Formula & System & Method & Remark & Reactive adsorption energy from the gas (negative if exothermic) [eV] \\
\hline
CF$_2$ adsorbed on bare Ge(111), with adatoms and rest atoms (2×2) & coverage 0.60 per nm², reacted: its C on 2 Ge, inserted into a surface bond, and in the surface 1 Ge-Ge bond opened & HSE06-D3//r2SCAN+rVV10 & the same calculation in r2SCAN+rVV10 missed its lab check; other products may be lower & -2.24 \\
ZrCp(NMe2)3 adsorbed on hydroxylated monoclinic HfO2(001), with 7.6 bridging OH per nm² & coverage 0.95 per nm², reacted: ZrC11H24N3 (with H from the surface, on Hf and O), 3 Zr-C bonds opened & HSE06-D3//r2SCAN+rVV10 & not checked against measurements; other products may be lower & -2.17 \\
Sn(NMe2)4 adsorbed on bare rutile TiO2(110) & coverage 0.87 per nm², reacted: split into SnC6H18N3 (on O and Ti) and C2H6N (on Ti), 1 Sn-N bond opened & RPBE-D3//r2SCAN+rVV10 & not checked against measurements; depends on the slab's thickness; other products may be lower & -2.95 \\
Sn(NMe2)4 adsorbed on Si(100)-(2×1), with one F on each dimer atom & coverage 0.85 per nm², reacted: split into SnC6H18N3F (with F from the surface, unbound) and C2H6N (on Si), 1 Sn-N bond opened & r2SCAN+rVV10 & not checked against measurements; other products may be lower & -1.46 \\